Crystal & Symmetry & Case & Theory & Remark & Result \\
\hline
2H-aluminum nitride & - & Y incorporated on the Al sublattice & r2SCAN with HSE06 band edges & - & highest stable charge 1 e; lowest stable charge 0.00 e \\
zinc-blende boron arsenide & - & Hf incorporated on the B sublattice & hybrid DFT (HSE06) & this method missed its lab check & highest stable charge 1 e; lowest stable charge -1 e \\
rutile titanium dioxide & - & Ru interstitial & r2SCAN with HSE06 band edges & a lower state may be missing; a further charge may be stable & highest stable charge 6 e; lowest stable charge 0.00 e \\
aluminum antimonide & F-43m & Be incorporated on the Al sublattice & hybrid DFT (HSE06) & not checked against measurements & highest stable charge 0.00 e; lowest stable charge -1 e \\
hexagonal cadmium sulfide & - & Cr interstitial & hybrid DFT (HSE06) & a lower state may be missing; a further charge may be stable; this method missed its lab check & highest stable charge 2 e; lowest stable charge 0.00 e \\
wurtzite gallium nitride & P63mc & P incorporated on the Ga sublattice & hybrid DFT (HSE06) & a further charge may be stable & highest stable charge 2 e; lowest stable charge 0.00 e \\
HZO & P-1 & C incorporated on the O sublattice, at the 2i position of the ordered alloy, a site surrounded by 1 Hf, 2 Zr and 1 O atoms at 2.20 Å on average & r2SCAN with HSE06 band edges & a further charge may be stable & highest stable charge 6 e; lowest stable charge -2 e \\
zinc-blende gallium arsenide & F-43m & P interstitial & r2SCAN with HSE06 band edges & a lower state may be missing & highest stable charge 1 e; lowest stable charge -1 e \\
As2Se3 & C2/m & interstitial O & DD-RSH-CAM & a further charge may be stable; a lower state may be missing; this method missed its lab check & highest stable charge 0.00 e; lowest stable charge -2 e \\
2H-tungsten diselenide & P63/mmc & N incorporated on the Se sublattice & DD-RSH-CAM & this method missed its lab check & highest stable charge 0.00 e; lowest stable charge -1 e \\
gamma-indium monoselenide & R3m & Zn interstitial & r2SCAN+rVV10 with HSE06 band edges & a further charge may be stable; a lower state may be missing & highest stable charge 2 e; lowest stable charge 0.00 e \\
diamond cubic Si & Fd-3m & interstitial Ru & DD-RSH-CAM & a lower state may be missing; a charge may not be stable; this method missed its lab check & highest stable charge 1 e; lowest stable charge 0.00 e \\
α-germanium & - & Zn on a lattice site & hybrid DFT (HSE06) & a further charge may be stable; this method missed its lab check & highest stable charge 0.00 e; lowest stable charge -2 e \\
cubic zinc selenide & - & Zr incorporated on the Zn sublattice & hybrid DFT (HSE06) & a further charge may be stable & highest stable charge 2 e; lowest stable charge 0.00 e \\
α-GeSe & Pnma & H on Se's site & hybrid DFT (HSE06) & this method missed its lab check & highest stable charge 1 e; lowest stable charge -1 e \\
GeSi3 & P-4m2 & Ta incorporated on the Ge sublattice, atomically ordered alloy & DD-RSH-CAM & this method missed its lab check & highest stable charge 1 e; lowest stable charge -1 e \\
hafnium oxide & P42/nmc & Ti interstitial & DD-RSH-CAM & a lower state may be missing; a further charge may be stable; this method missed its lab check & highest stable charge 4 e; lowest stable charge 0.00 e \\
tetragonal lead titanate & - & P interstitial & DD-RSH-CAM & a lower state may be missing; a further charge may be stable; this method missed its lab check & highest stable charge 5 e; lowest stable charge -1 e \\
rutile tin dioxide & - & H interstitial & DD-RSH-CAM & this method missed its lab check & highest stable charge 1 e; lowest stable charge 0.00 e \\
2H-molybdenum disulfide & P63/mmc & Bi incorporated on the Mo sublattice & hybrid DFT (HSE06) & this method missed its lab check & highest stable charge 0.00 e \\
rhombohedral BaTiO3 & R3m & interstitial Cu & hybrid DFT (HSE06) & a further charge may be stable; a lower state may be missing; this method missed its lab check & highest stable charge 3 e; lowest stable charge 0.00 e \\
baddeleyite (zirconia) & - & Mn incorporated on the Zr sublattice & r2SCAN with HSE06 band edges & the carriers may be the host's own; a charge may not be stable; this method missed its lab check & highest stable charge 2 e \\
α-tin monoxide & P4/nmm & H incorporated on the O sublattice & DD-RSH-CAM & a further charge may be stable; this method missed its lab check & highest stable charge 1 e; lowest stable charge 0.00 e \\
wurtzite CdSe & P63mc & H on Se's site & hybrid DFT (HSE06) & this method missed its lab check & highest stable charge 1 e; lowest stable charge 0.00 e \\